Computed values

At the HSE06 level, reidite (ZrSiO4) in I4_1/a, #88 shows a calculated energy gap of 5.9 eV. When ZrSiO4 (amorphous) is measured, the band gap is 6.0 eV.
At the PBEsol level, the (100) surface of HfZrN in Pmn21 (8.1 Å film) shows a vacuum work function of 3.2 eV.
According to PBEsol, a (11-20) slab of rhombohedral CoRu in R-3m, #166 (6.4 Å slab) has a density of states within about 0.2 eV of the Fermi energy of 1.442 states/eV per atom, a near-E_F spin polarization of -16.97 % and a largest on-site spin moment of 1.511 μB.
At the PBE+D3(BJ) level, PbCl2-type BaCl2 (remark: doubtful: it includes the strain energy of another functional's geometry) shows a heat of formation of -2.8 eV/atom. When it is measured, the formation enthalpy is -855 kJ/mol (298 K).
According to TPSS, a (110) slab of GaSb-I (8.8 Å slab) has an IP of 4.5 eV. Experiment gives it an ionisation energy of 4.76 eV (single crystal, (110) face, photoelectric threshold).
According to PBE+D3(BJ), In6P4SbAs in C2 (remark: doubtful: so small a gap may close between the k-points) has a calculated energy gap of 0.1 eV.
According to PBEsol, the (010) surface of PtPd3Ni2Si3 in Amm2 (21.1 Å film) has a vacuum work function of 4.8 eV.
At the PBEsol level, a (100) slab of tetragonal Ga3As2Sb in I-4m2, #119 (4.1 Å slab) shows an average distance from each atom to its closest neighbor of 2.439 angstrom and a separation of the closest pair of atoms of 2.392 angstrom.
At the PBEsol level, a film with its surfaces parallel to the (100) planes of Ga2O3 (thickness ≈ 12 Å) shows an IP of 7.1 eV.
At the PBEsol level, the (11-20) surface of SnCSi in P3m1 (3.6 Å film) shows an E_surf of 1.2 J/m2.
According to r2SCAN+D3(BJ), beta-GaS has a hole eff. mass (directional harmonic avg.) of 0.468 m₀.
According to r2SCAN+rVV10, cubic ordered Ta0.5Nb0.5 in Pm-3m, #221 has a density of states within about 0.4 eV of the Fermi energy of 1.315 states/eV per atom.
At the HSE06@PBE level, a (11-20) slab of trigonal ordered Ga0.5Al0.5N in P3m1, #156 (9.5 Å slab) shows a calculated energy gap of 3.5 eV.
According to MACE-MPA-0 (machine-learned potential), cubic Ta3SiC4 in P-43m, #215 has an incompressibility of 177 GPa.
According to r2SCAN, rock-salt PbTe in Fm-3m has a calculated largest gap near E_F of 1.004 eV and a calculated E_LUMO − E_HOMO of 1.004 eV. When it is measured, the band gap is 0.31 eV (direct).
At the PBE+D3(BJ) level, a (11-20) slab of rhombohedral BiP in R3m, #160 (6.1 Å slab) shows an IP of 4.4 eV.